Relaxed structures from a DFT study of the reaction O-H* + O-Ta(NMe2)4* → (O)2Ta(NMe2)3* + HNMe2 (later ligand exchange; following O-H* + Ta(NMe2)5 → O-Ta(NMe2)4* + HNMe2; the grafted Ta is bonded to one O of the surface) on hydroxylated α-Al2O3(0001), with 15.3 bridging OH per nm²

They can include metastable forms, forms that only their symmetry keeps from distorting, and reference structures, such as a clean host or a free molecule. Many lattices were held, and may come from another functional. Learned potentials proposed many of the starting structures, and made any amorphous part.

A slab (49 Al, 8 C, 44 H, 4 N, 84 O and 1 Ta atoms), relaxed in r2SCAN+rVV10 with the first 35 atoms held:
190
Lattice="12.5758 0 0 -6.2879 10.891 0 0 0 25" pbc="T T F"
Al 0.001 0 6
Al 8.085 1.556 6
Al 3.594 3.112 6
Al -0.897 4.668 6
Al 7.187 6.224 6
Al 2.696 7.78 6
Al -1.796 9.335 6
O 11.002 0.59 6.137
O 1.299 1.069 6.137
O 3.871 1.453 6.137
O 6.511 2.146 6.137
O 9.383 2.625 6.137
O -0.621 3.009 6.137
O 2.019 3.702 6.137
O 4.892 4.181 6.137
O 7.464 4.565 6.137
O -2.472 5.258 6.137
O 0.401 5.737 6.137
O 2.972 6.121 6.137
O 5.612 6.814 6.137
O -4.091 7.293 6.137
O -1.519 7.677 6.137
O 1.121 8.369 6.137
O 3.994 8.848 6.137
O 6.565 9.233 6.137
O -3.37 9.925 6.137
O -0.498 10.404 6.137
O 2.074 10.788 6.137
Al 5.39 1.038 7.002
Al 0.899 2.594 7.002
Al 8.984 4.149 7.002
Al 4.492 5.705 7.002
Al 0.001 7.261 7.002
Al -4.49 8.817 7.002
Al 3.594 10.373 7.002
Al 2.696 0.521 7.28
Al 10.78 2.075 7.278
Al 6.288 3.631 7.278
Al 1.799 5.186 7.281
Al -2.696 6.741 7.275
Al 5.39 8.299 7.279
Al 0.901 9.855 7.276
O 4.281 0.065 8.28
O 6.789 0.556 8.277
O 9.6 0.931 8.276
O -0.214 1.627 8.278
O 2.296 2.125 8.289
O 5.11 2.489 8.278
O 7.867 3.176 8.278
O 10.378 3.67 8.271
O 0.618 4.048 8.287
O 3.374 4.728 8.284
O 5.884 5.221 8.276
O 8.694 5.598 8.274
O -1.116 6.291 8.276
O 1.398 6.78 8.278
O 4.202 7.15 8.277
O 6.973 7.85 8.271
O -3.09 8.338 8.274
O -0.281 8.709 8.279
O 2.479 9.401 8.276
O 4.995 9.898 8.276
O -4.769 10.272 8.275
Al 8.088 1.553 9.147
Al -0.906 4.666 9.146
Al 7.18 6.225 9.146
Al 2.694 7.778 9.147
Al -1.794 9.332 9.143
Al 0.008 0.008 9.152
Al 3.603 3.108 9.166
Al 5.393 1.036 9.609
Al 0.899 2.608 9.62
Al 8.966 4.146 9.605
Al 4.486 5.701 9.61
Al -0.001 7.261 9.599
Al -4.491 8.819 9.598
Al 3.602 10.373 9.602
O 3.874 1.677 10.45
O -2.301 5.142 10.45
O 5.807 6.716 10.43
O 8.297 7.184 10.444
O 3.82 8.737 10.44
O 6.577 9.47 10.45
O 8.37 0.119 10.454
O 11.19 0.479 10.468
O 1.114 0.973 10.46
O 6.696 2.028 10.463
O 9.194 2.517 10.457
O -0.631 3.236 10.456
O 2.199 3.611 10.526
O 4.675 4.076 10.483
O 7.448 4.786 10.458
O 0.193 5.648 10.467
O 2.968 6.305 10.485
O -1.519 7.894 10.465
O 1.316 8.242 10.462
O -3.174 9.812 10.453
O -0.668 10.285 10.472
Al 2.707 0.517 11.36
Al 10.774 2.072 11.385
Al 6.281 3.633 11.398
Al 1.741 5.195 11.426
Al -2.729 6.731 11.363
Al 5.424 8.311 11.374
Al 0.937 9.836 11.361
Al -0.014 0.026 11.728
Al 8.058 1.574 11.713
Al -0.947 4.688 11.707
Al 7.158 6.236 11.719
Al 2.765 7.771 11.706
Al -1.806 9.341 11.703
Al 3.571 3.16 11.757
O 5.983 5.137 12.515
O 8.69 5.751 12.542
H 4.562 6.4 12.512
O 4.3 7.337 12.546
O 6.954 0.403 12.608
H 4.85 0.586 12.626
O 9.597 1.101 12.57
O -0.421 1.555 12.624
O 2.486 1.963 12.585
H 0.312 2.196 12.628
O 5.116 2.649 12.552
O 7.647 3.087 12.612
O 10.515 3.553 12.603
O 0.566 4.273 12.583
O -1.396 6.202 12.618
H -0.783 6.947 12.647
O 6.803 7.779 12.593
O -2.958 8.23 12.577
H 7.572 8.375 12.605
O -0.258 8.807 12.593
O 2.302 9.296 12.587
O 5.142 9.775 12.585
H 3.049 9.921 12.638
O -4.753 10.442 12.554
O -2.188 10.855 12.621
H 8.379 3.727 12.658
O 1.689 6.659 12.66
H 0.887 7.165 12.836
O 3.123 4.587 12.885
H 7.397 0.133 13.419
H 2.942 1.624 13.361
H -1.635 3.293 13.427
H 5.468 9.41 13.413
H 9.752 1.41 13.464
H 5.349 2.838 13.462
H 0.659 4.682 13.488
H 5.741 4.998 13.453
H 8.856 5.961 13.461
H -2.661 7.967 13.451
H -0.153 9.206 13.462
H -4.589 10.693 13.464
H 3.755 8.263 14.339
H 1.555 2.145 14.595
H 6.717 3.431 14.826
Ta 3.026 4.973 14.759
H -0.638 6.603 14.92
H 0.992 7.314 14.954
N 0.932 5.203 15.128
H 5.644 6.823 15.144
H 0.081 3.26 15.226
N 5.106 4.774 15.179
H 7.002 5.706 15.193
H 5.184 2.664 15.328
H 2.8 1.176 15.424
C 0.364 6.528 15.369
C 3.509 8.124 15.385
C 2.128 2.05 15.515
C 5.828 3.538 15.467
H -1.03 4.577 15.574
C 5.98 5.879 15.567
H 2.639 8.755 15.632
C 0.008 4.235 15.707
N 3.218 6.738 15.657
N 2.9 3.246 15.805
H 4.348 8.474 16.01
H 1.424 1.821 16.329
H 0.246 6.723 16.448
H 6.186 3.512 16.51
H 6.062 5.977 16.664
H 0.16 4.092 16.79
C 3.037 6.52 17.081
C 3.399 3.146 17.166
H 3.904 2.181 17.325
H 2.59 5.54 17.289
H 4.112 3.939 17.391
H 2.343 7.265 17.495
H 3.986 6.593 17.634
H 2.574 3.201 17.896

A slab (49 Al, 8 C, 44 H, 4 N, 84 O and 1 Ta atoms), relaxed in r2SCAN+rVV10 with the first 35 atoms held:
190
Lattice="12.5758 0 0 -6.2879 10.891 0 0 0 25" pbc="T T F"
Al 0.001 0 6
Al 8.085 1.556 6
Al 3.594 3.112 6
Al -0.897 4.668 6
Al 7.187 6.224 6
Al 2.696 7.78 6
Al -1.796 9.335 6
O 11.002 0.59 6.137
O 1.299 1.069 6.137
O 3.871 1.453 6.137
O 6.511 2.146 6.137
O 9.383 2.625 6.137
O -0.621 3.009 6.137
O 2.019 3.702 6.137
O 4.892 4.181 6.137
O 7.464 4.565 6.137
O -2.472 5.258 6.137
O 0.401 5.737 6.137
O 2.972 6.121 6.137
O 5.612 6.814 6.137
O -4.091 7.293 6.137
O -1.519 7.677 6.137
O 1.121 8.369 6.137
O 3.994 8.848 6.137
O 6.565 9.233 6.137
O -3.37 9.925 6.137
O -0.498 10.404 6.137
O 2.074 10.788 6.137
Al 5.39 1.038 7.002
Al 0.899 2.594 7.002
Al 8.984 4.149 7.002
Al 4.492 5.705 7.002
Al 0.001 7.261 7.002
Al -4.49 8.817 7.002
Al 3.594 10.373 7.002
Al 2.696 0.52 7.279
Al 10.78 2.076 7.278
Al 6.288 3.63 7.278
Al 1.797 5.185 7.281
Al -2.694 6.741 7.279
Al 5.391 8.299 7.276
Al 0.899 9.856 7.277
O 4.279 0.069 8.281
O 6.787 0.559 8.278
O 9.599 0.933 8.273
O -0.216 1.626 8.279
O 2.296 2.117 8.276
O 5.107 2.489 8.281
O 7.87 3.177 8.277
O 10.382 3.669 8.283
O 0.611 4.049 8.286
O 3.374 4.732 8.282
O 5.886 5.224 8.272
O 8.703 5.598 8.273
O -1.112 6.29 8.289
O 1.395 6.782 8.281
O 4.204 7.153 8.273
O 6.972 7.847 8.269
O -3.089 8.339 8.273
O -0.281 8.712 8.281
O 2.477 9.403 8.278
O 4.993 9.896 8.27
O -4.771 10.267 8.272
Al 0.005 -0.001 9.146
Al 8.087 1.557 9.148
Al 7.185 6.222 9.133
Al 2.695 7.781 9.145
Al -1.796 9.336 9.145
Al 3.595 3.106 9.163
Al -0.905 4.665 9.174
Al 5.385 1.042 9.614
Al 0.893 2.587 9.604
Al 8.982 4.151 9.611
Al 4.486 5.707 9.605
Al -0.002 7.267 9.605
Al -4.489 8.822 9.6
Al 3.601 10.377 9.6
O 8.368 0.13 10.45
O 7.456 4.787 10.445
O 5.802 6.707 10.44
O 8.303 7.183 10.433
O 3.823 8.74 10.439
O 6.57 9.458 10.448
O 11.189 0.48 10.45
O 1.118 0.958 10.45
O 3.869 1.687 10.468
O 6.693 2.035 10.467
O 9.197 2.522 10.464
O -0.601 3.248 10.486
O 2.188 3.589 10.464
O 4.682 4.087 10.472
O -2.281 5.138 10.477
O 0.211 5.652 10.497
O 2.96 6.339 10.459
O -1.518 7.897 10.469
O 1.313 8.247 10.476
O -3.174 9.818 10.452
O -0.67 10.292 10.471
Al 1.786 5.169 11.342
Al 2.705 0.527 11.385
Al 10.786 2.079 11.376
Al 6.271 3.638 11.383
Al -2.719 6.728 11.368
Al 5.415 8.297 11.395
Al 0.934 9.853 11.357
Al 12.557 0.002 11.709
Al 8.06 1.586 11.718
Al 7.162 6.25 11.682
Al 2.78 7.794 11.706
Al -1.81 9.351 11.704
Al 3.55 3.192 11.759
Al -0.873 4.695 11.786
O -4.759 10.441 12.547
O 6.951 0.417 12.606
O 9.605 1.113 12.562
O -0.411 1.539 12.572
O 2.422 2.005 12.587
H 0.376 2.113 12.581
O 5.095 2.679 12.568
O 7.637 3.103 12.62
O -2.034 3.555 12.617
O 6.015 5.148 12.559
O 8.669 5.762 12.553
O -1.428 6.203 12.648
O 4.277 7.376 12.589
O 6.807 7.777 12.588
O -2.966 8.239 12.568
H 7.565 8.387 12.593
O -0.26 8.817 12.594
O 2.306 9.324 12.572
O 5.126 9.778 12.572
H 3.064 9.936 12.622
O -2.203 10.865 12.623
H 4.818 0.614 12.653
H 8.377 3.735 12.659
O 3.059 4.684 12.65
H 4.466 6.429 12.706
O 1.649 6.729 12.7
O 0.61 4.419 12.775
H -0.824 6.933 12.814
H 0.846 7.276 12.77
H 7.378 0.146 13.424
H 6.372 4.91 13.419
H 8.77 6.1 13.445
H 5.377 9.411 13.424
H 9.783 1.351 13.472
H 2.715 1.767 13.471
H 5.297 2.952 13.464
H -1.658 3.263 13.453
H -2.718 8.008 13.466
H -0.161 9.22 13.462
H -4.603 10.652 13.468
Ta 1.85 5.105 14.223
H -0.165 2.782 14.308
H -2.325 5.087 14.383
H 1.662 8.351 14.449
H 5.497 4.482 14.925
H 4.14 3.318 15.019
H 8.996 3.287 15.218
H 7.886 4.665 15.164
C 0.251 2.69 15.299
N 3.58 5.325 15.277
N 0.954 6.554 15.339
H -3.786 6.937 15.289
C 1.098 7.997 15.311
H 0.108 8.49 15.335
H 0.548 1.637 15.435
C 4.538 4.258 15.416
N -2.605 5.136 15.359
H -2.004 7.13 15.385
N 1.382 3.583 15.459
H 5.061 6.804 15.488
C 8.824 4.29 15.616
C -2.848 6.518 15.714
H 3.416 7.358 15.789
C 4.09 6.515 15.923
H -0.529 2.91 16.046
H 1.616 8.351 16.218
H 4.786 4.084 16.477
H -0.091 5.223 16.624
C 0.401 6.193 16.647
H 8.655 4.21 16.696
C 1.914 3.367 16.8
H -2.933 6.622 16.801
H 2.385 2.374 16.879
H 4.248 6.355 17.004
H -0.348 6.935 16.953
H 2.641 4.13 17.067
H 1.183 6.191 17.423
H 1.102 3.393 17.54

A slab (49 Al, 6 C, 37 H, 3 N, 84 O and 1 Ta atoms), relaxed in r2SCAN+rVV10 with the first 35 atoms held:
180
Lattice="12.5758 0 0 -6.2879 10.891 0 0 0 25" pbc="T T F"
Al 0.001 0 6
Al 8.085 1.556 6
Al 3.594 3.112 6
Al -0.897 4.668 6
Al 7.187 6.224 6
Al 2.696 7.78 6
Al -1.796 9.335 6
O 11.002 0.59 6.137
O 1.299 1.069 6.137
O 3.871 1.453 6.137
O 6.511 2.146 6.137
O 9.383 2.625 6.137
O -0.621 3.009 6.137
O 2.019 3.702 6.137
O 4.892 4.181 6.137
O 7.464 4.565 6.137
O -2.472 5.258 6.137
O 0.401 5.737 6.137
O 2.972 6.121 6.137
O 5.612 6.814 6.137
O -4.091 7.293 6.137
O -1.519 7.677 6.137
O 1.121 8.369 6.137
O 3.994 8.848 6.137
O 6.565 9.233 6.137
O -3.37 9.925 6.137
O -0.498 10.404 6.137
O 2.074 10.788 6.137
Al 5.39 1.038 7.002
Al 0.899 2.594 7.002
Al 8.984 4.149 7.002
Al 4.492 5.705 7.002
Al 0.001 7.261 7.002
Al -4.49 8.817 7.002
Al 3.594 10.373 7.002
Al 2.697 0.52 7.28
Al 10.779 2.075 7.28
Al 6.288 3.629 7.279
Al 1.798 5.186 7.279
Al -2.694 6.742 7.276
Al 5.389 8.299 7.278
Al 0.899 9.855 7.278
O 4.277 0.068 8.278
O 6.789 0.56 8.275
O 9.599 0.931 8.276
O -0.216 1.625 8.279
O 2.295 2.119 8.285
O 5.107 2.489 8.278
O 7.868 3.179 8.279
O 10.379 3.672 8.275
O 0.617 4.044 8.282
O 3.375 4.729 8.281
O 5.885 5.225 8.278
O 8.697 5.6 8.274
O -1.114 6.289 8.276
O 1.398 6.778 8.275
O 4.204 7.151 8.275
O 6.972 7.849 8.274
O -3.091 8.341 8.272
O -0.279 8.71 8.275
O 2.483 9.398 8.282
O 4.991 9.893 8.28
O -4.772 10.271 8.275
Al 0.004 0.006 9.149
Al -0.899 4.666 9.146
Al 7.184 6.226 9.143
Al 2.694 7.77 9.149
Al -1.789 9.335 9.145
Al 8.087 1.554 9.151
Al 3.596 3.107 9.164
Al 5.39 1.041 9.61
Al 0.896 2.601 9.616
Al 8.972 4.151 9.607
Al 4.484 5.696 9.601
Al -0.001 7.258 9.604
Al -4.484 8.822 9.597
Al 3.592 10.368 9.608
O 5.788 6.726 10.444
O 8.305 7.189 10.447
O -1.52 7.902 10.449
O 6.574 9.472 10.445
O 8.363 0.121 10.455
O 11.185 0.476 10.467
O 1.109 0.969 10.466
O 3.87 1.679 10.461
O 6.693 2.037 10.465
O 9.192 2.521 10.46
O -0.63 3.233 10.46
O 2.192 3.594 10.503
O 4.682 4.072 10.469
O 7.453 4.797 10.459
O -2.294 5.15 10.455
O 0.208 5.637 10.467
O 2.971 6.319 10.471
O 1.315 8.241 10.457
O 3.814 8.72 10.469
O -3.179 9.813 10.458
O -0.676 10.295 10.456
Al 5.417 8.329 11.347
Al 2.701 0.513 11.369
Al 10.77 2.072 11.384
Al 6.279 3.637 11.401
Al 1.772 5.186 11.424
Al -2.688 6.751 11.378
Al 0.917 9.842 11.374
Al 12.553 0.024 11.726
Al 8.055 1.581 11.72
Al 3.566 3.147 11.748
Al -0.947 4.689 11.704
Al 7.196 6.248 11.704
Al 2.674 7.76 11.715
Al -1.803 9.353 11.71
H 4.677 6.386 12.354
O 6.008 5.157 12.499
O 8.722 5.772 12.55
O -0.257 8.853 12.534
O 6.942 0.426 12.598
H 4.843 0.588 12.635
O 9.596 1.1 12.565
O -0.436 1.538 12.632
O 2.471 1.958 12.613
O 5.113 2.669 12.575
O 7.64 3.096 12.622
O 10.512 3.553 12.6
O 0.562 4.244 12.594
O -1.319 6.219 12.617
H -0.57 6.842 12.625
O 6.778 7.785 12.567
O -2.938 8.23 12.593
H 7.523 8.412 12.604
O 2.305 9.304 12.582
O 5.118 9.755 12.566
H 3.061 9.918 12.601
O -4.769 10.426 12.556
O -2.205 10.868 12.619
H 0.309 2.163 12.668
H 8.375 3.731 12.677
O 3.136 4.597 12.748
O 1.707 6.604 12.715
O 4.24 7.218 12.659
H 7.329 0.152 13.435
H 2.936 1.613 13.383
H -1.648 3.276 13.421
H 5.683 5.129 13.423
H -2.563 7.94 13.429
H 5.389 9.427 13.427
H 9.755 1.38 13.468
H 5.341 2.901 13.478
H 0.614 4.673 13.455
H 8.87 5.987 13.471
H -0.079 9.067 13.45
H -4.605 10.682 13.465
Ta 3.003 5.969 14.139
H 1.788 3.083 14.294
H 6.072 7.212 14.635
H 0.539 7.486 14.906
H 1.164 9.16 14.858
N 4.853 5.532 14.983
H 3.422 9.618 15.044
H 6.938 5.785 15.194
N 2.618 7.679 15.164
C 1.564 3.454 15.289
C 6.003 6.359 15.31
C 1.271 8.173 15.339
H 4.181 3.561 15.381
N 1.907 4.863 15.417
H 0.49 3.295 15.481
H 4.588 8.348 15.47
H 5.93 3.807 15.565
C 3.561 8.68 15.609
C 4.941 4.272 15.715
H 2.106 2.855 16.039
H 5.968 6.706 16.355
H 1.032 8.311 16.406
H 3.424 8.915 16.677
H 4.812 4.41 16.801
C 1.549 5.294 16.765
H 0.46 5.251 16.917
H 1.899 6.304 16.961
H 2.004 4.62 17.505

A slab (49 Al, 6 C, 37 H, 3 N, 84 O and 1 Ta atoms), relaxed in r2SCAN+rVV10 with the first 35 atoms held:
180
Lattice="12.5758 0 0 -6.2879 10.891 0 0 0 25" pbc="T T F"
Al 0.001 0 6
Al 8.085 1.556 6
Al 3.594 3.112 6
Al -0.897 4.668 6
Al 7.187 6.224 6
Al 2.696 7.78 6
Al -1.796 9.335 6
O 11.002 0.59 6.137
O 1.299 1.069 6.137
O 3.871 1.453 6.137
O 6.511 2.146 6.137
O 9.383 2.625 6.137
O -0.621 3.009 6.137
O 2.019 3.702 6.137
O 4.892 4.181 6.137
O 7.464 4.565 6.137
O -2.472 5.258 6.137
O 0.401 5.737 6.137
O 2.972 6.121 6.137
O 5.612 6.814 6.137
O -4.091 7.293 6.137
O -1.519 7.677 6.137
O 1.121 8.369 6.137
O 3.994 8.848 6.137
O 6.565 9.233 6.137
O -3.37 9.925 6.137
O -0.498 10.404 6.137
O 2.074 10.788 6.137
Al 5.39 1.038 7.002
Al 0.899 2.594 7.002
Al 8.984 4.149 7.002
Al 4.492 5.705 7.002
Al 0.001 7.261 7.002
Al -4.49 8.817 7.002
Al 3.594 10.373 7.002
Al 2.695 0.517 7.279
Al 10.781 2.075 7.278
Al 6.289 3.634 7.278
Al 1.798 5.188 7.28
Al -2.695 6.741 7.279
Al 5.389 8.299 7.28
Al 0.899 9.853 7.276
O 4.278 0.064 8.279
O 6.785 0.561 8.279
O 9.594 0.934 8.275
O -0.212 1.624 8.278
O 2.301 2.117 8.285
O 5.108 2.486 8.276
O 7.865 3.182 8.28
O 10.383 3.67 8.273
O 0.623 4.042 8.282
O 3.378 4.73 8.282
O 5.887 5.224 8.28
O 8.697 5.596 8.279
O -1.11 6.286 8.279
O 1.401 6.781 8.277
O 4.204 7.153 8.275
O 6.97 7.846 8.276
O -3.092 8.335 8.271
O -0.281 8.709 8.278
O 2.472 9.406 8.274
O 4.99 9.9 8.27
O -4.77 10.268 8.273
Al 8.083 1.562 9.141
Al 3.604 3.111 9.142
Al -0.893 4.662 9.147
Al -1.796 9.326 9.143
Al -6.285 10.89 9.149
Al 7.183 6.229 9.164
Al 2.698 7.783 9.15
Al 5.393 1.033 9.603
Al 0.901 2.591 9.611
Al 8.977 4.156 9.605
Al 4.488 5.705 9.614
Al 0.004 7.249 9.609
Al -4.499 8.807 9.604
Al 3.588 10.384 9.602
O 9.201 2.52 10.445
O 3.791 8.756 10.433
O 6.562 9.469 10.439
O 8.346 0.134 10.46
O 11.185 0.489 10.458
O 1.118 0.961 10.461
O 3.877 1.658 10.464
O 6.674 2.048 10.475
O -0.613 3.233 10.462
O 2.211 3.591 10.492
O 4.698 4.064 10.477
O 7.452 4.801 10.465
O -2.282 5.138 10.456
O 0.228 5.63 10.472
O 2.974 6.321 10.474
O 5.791 6.709 10.454
O 8.297 7.178 10.453
O -1.523 7.884 10.456
O 1.308 8.245 10.466
O -3.183 9.794 10.456
O -0.688 10.289 10.464
Al 2.698 0.481 11.378
Al 10.783 2.075 11.385
Al 6.297 3.693 11.396
Al 1.826 5.177 11.423
Al -2.713 6.717 11.382
Al 5.388 8.326 11.369
Al 0.897 9.847 11.364
Al 12.556 0.021 11.723
Al 8.072 1.597 11.69
Al 3.561 3.084 11.694
Al -0.912 4.687 11.704
Al 2.692 7.81 11.72
Al -1.825 9.298 11.707
Al 7.131 6.235 11.761
O 8.699 5.744 12.543
O -0.264 8.868 12.546
O -4.766 10.413 12.55
H 4.906 0.389 12.645
O 6.867 0.505 12.598
O 9.586 1.112 12.564
O -0.421 1.544 12.623
O 2.471 1.931 12.577
O 7.657 3.108 12.568
O -2.033 3.556 12.602
H 8.372 3.761 12.65
O 0.623 4.244 12.589
O -1.323 6.2 12.621
H 4.477 6.515 12.609
O 1.639 6.629 12.646
H -0.587 6.835 12.634
O 4.237 7.449 12.559
O 6.788 7.806 12.565
O -2.954 8.19 12.595
H 7.549 8.411 12.579
O 2.248 9.349 12.6
O 5.112 9.805 12.56
H 3.018 9.946 12.645
O -2.223 10.805 12.638
H 0.331 2.159 12.651
O 5.113 2.765 12.673
O 5.994 5.156 12.679
O 3.292 4.523 12.777
H 5.617 1.975 12.927
H 7.239 0.215 13.438
H 2.838 1.693 13.434
H -1.629 3.271 13.427
H -2.602 7.906 13.442
H 5.366 9.429 13.408
H 9.742 1.383 13.47
H 0.682 4.655 13.455
H 8.871 5.886 13.475
H 2.099 6.401 13.462
H -0.063 9.034 13.468
H -4.605 10.642 13.466
Ta 4.764 4.475 14.129
H 1.743 3.285 14.226
H 6.434 7.088 14.669
H 7.265 1.744 14.912
H 8.324 3.889 15.007
N 4.58 6.193 15.129
H 5.145 8.212 15.054
H 5.5 1.601 15.171
N 6.244 3.562 15.163
H 2.951 7.52 15.222
C 2.046 3.219 15.264
H 7.35 5.347 15.29
C 5.571 7.232 15.315
N 3.451 3.529 15.415
C 6.397 2.163 15.451
C 7.437 4.285 15.533
H 1.815 2.201 15.629
H 2.572 5.828 15.661
C 3.327 6.614 15.727
H 1.415 3.896 15.873
H 5.889 7.279 16.369
H 6.575 1.987 16.525
H 7.631 4.211 16.617
C 3.787 3.337 16.819
H 3.457 6.867 16.79
H 4.82 3.614 17.021
H 3.626 2.293 17.134
H 3.134 3.96 17.453

A slab (49 Al, 6 C, 37 H, 3 N, 84 O and 1 Ta atoms), relaxed in r2SCAN+rVV10 with the first 35 atoms held:
180
Lattice="12.5758 0 0 -6.2879 10.891 0 0 0 25" pbc="T T F"
Al 0.001 0 6
Al 8.085 1.556 6
Al 3.594 3.112 6
Al -0.897 4.668 6
Al 7.187 6.224 6
Al 2.696 7.78 6
Al -1.796 9.335 6
O 11.002 0.59 6.137
O 1.299 1.069 6.137
O 3.871 1.453 6.137
O 6.511 2.146 6.137
O 9.383 2.625 6.137
O -0.621 3.009 6.137
O 2.019 3.702 6.137
O 4.892 4.181 6.137
O 7.464 4.565 6.137
O -2.472 5.258 6.137
O 0.401 5.737 6.137
O 2.972 6.121 6.137
O 5.612 6.814 6.137
O -4.091 7.293 6.137
O -1.519 7.677 6.137
O 1.121 8.369 6.137
O 3.994 8.848 6.137
O 6.565 9.233 6.137
O -3.37 9.925 6.137
O -0.498 10.404 6.137
O 2.074 10.788 6.137
Al 5.39 1.038 7.002
Al 0.899 2.594 7.002
Al 8.984 4.149 7.002
Al 4.492 5.705 7.002
Al 0.001 7.261 7.002
Al -4.49 8.817 7.002
Al 3.594 10.373 7.002
Al 2.694 0.517 7.279
Al 10.782 2.075 7.279
Al 6.289 3.635 7.277
Al 1.798 5.188 7.279
Al -2.695 6.741 7.28
Al 5.39 8.299 7.28
Al 0.899 9.852 7.276
O 4.276 0.065 8.279
O 6.785 0.56 8.277
O 9.595 0.932 8.276
O -0.212 1.622 8.28
O 2.301 2.115 8.281
O 5.108 2.487 8.275
O 7.865 3.182 8.28
O 10.383 3.67 8.273
O 0.621 4.041 8.278
O 3.38 4.732 8.276
O 5.89 5.227 8.284
O 8.697 5.596 8.282
O -1.11 6.285 8.278
O 1.4 6.782 8.274
O 4.209 7.154 8.276
O 6.967 7.847 8.281
O -3.094 8.335 8.272
O -0.284 8.71 8.275
O 2.475 9.406 8.273
O 4.992 9.899 8.273
O -4.773 10.267 8.277
Al 8.083 1.56 9.138
Al 3.601 3.113 9.139
Al -0.89 4.661 9.149
Al 2.699 7.781 9.146
Al -1.799 9.327 9.142
Al 7.187 6.231 9.17
Al -6.284 10.89 9.156
Al 5.386 1.032 9.6
Al 0.902 2.59 9.611
Al 8.983 4.153 9.603
Al 4.488 5.707 9.611
Al 0.003 7.247 9.606
Al -4.5 8.811 9.61
Al 3.591 10.381 9.602
O 9.203 2.515 10.444
O 3.794 8.757 10.438
O 8.345 0.129 10.46
O 11.188 0.484 10.462
O 1.119 0.963 10.468
O 3.877 1.664 10.467
O 6.68 2.037 10.466
O -0.613 3.23 10.461
O 2.214 3.597 10.471
O 4.705 4.069 10.469
O 7.457 4.799 10.473
O -2.281 5.137 10.456
O 0.227 5.624 10.468
O 2.972 6.332 10.458
O 5.789 6.697 10.481
O 8.29 7.183 10.459
O -1.525 7.886 10.452
O 1.303 8.255 10.452
O 6.562 9.462 10.457
O -3.186 9.801 10.461
O -0.691 10.292 10.462
Al 2.701 0.496 11.401
Al 10.788 2.072 11.383
Al 6.311 3.668 11.373
Al 1.834 5.179 11.421
Al -2.709 6.72 11.374
Al 5.384 8.316 11.392
Al 0.888 9.846 11.358
Al 12.558 0.017 11.732
Al 8.077 1.578 11.687
Al 3.556 3.106 11.684
Al -0.905 4.685 11.71
Al 2.677 7.82 11.705
Al -1.833 9.303 11.703
Al 7.132 6.228 11.776
O 8.711 5.759 12.539
O -0.272 8.877 12.543
O 6.869 0.508 12.615
O 9.593 1.1 12.559
O -0.422 1.543 12.626
O 2.475 1.966 12.584
O 5.144 2.787 12.636
O 7.675 3.094 12.56
O -2.04 3.555 12.595
H 8.427 3.709 12.598
O 0.632 4.217 12.581
O -1.318 6.201 12.618
H 4.373 6.49 12.581
O 1.588 6.651 12.592
H -0.571 6.823 12.626
O 4.21 7.44 12.565
O 6.766 7.776 12.619
O -2.953 8.19 12.597
H 7.528 8.379 12.642
O 2.239 9.353 12.599
O 5.117 9.795 12.578
H 3.012 9.947 12.641
O -4.763 10.426 12.569
O -2.222 10.808 12.636
H 4.912 0.381 12.659
H 0.331 2.161 12.656
O 3.266 4.587 12.72
O 6.011 5.105 12.708
H 5.579 1.969 12.925
H 7.266 0.195 13.436
H -1.659 3.276 13.433
H 1.997 6.444 13.437
H -2.579 7.911 13.437
H 5.384 9.426 13.425
H 9.755 1.362 13.466
H 2.859 1.862 13.465
H 0.741 4.546 13.475
H 8.876 5.992 13.454
H -0.079 9.049 13.464
H -4.603 10.699 13.474
Ta 4.752 4.485 14.098
H 7.977 4.529 14.275
H 1.899 3.683 15.023
H 4.097 0.8 15.123
N 3.85 2.91 15.075
N 4.055 6.056 15.126
H 2.431 7.411 15.075
H 4.674 8.058 15.11
H 1.979 5.68 15.193
H 5.993 6.892 15.23
H 5.593 1.757 15.253
C 7.698 4.537 15.318
H 1.979 1.978 15.447
C 4.538 1.722 15.539
N 6.279 4.322 15.453
C 2.713 6.431 15.5
C 2.492 2.949 15.572
C 4.974 7.099 15.556
H 8.274 3.751 15.836
H 8.003 5.499 15.775
H 4.498 1.633 16.638
H 2.442 3.199 16.647
H 2.624 6.525 16.595
H 4.956 7.21 16.651
C 5.965 4.193 16.868
H 4.893 4.08 17.029
H 6.482 3.329 17.315
H 6.303 5.085 17.419
